Calculated properties

Compound; Symmetry; Functional; Result
lithium titanium silicide (Li6TiSi); P-4m2; r²SCAN; calculated electronic band gap 0.00 eV
lanthanum titanium technetium oxide (La4Ti5TcO18); P-3; HSE06; "max. atomic moment 1.65 Bohr magnetons; saturation magnetic polarisation Js 0.00 T"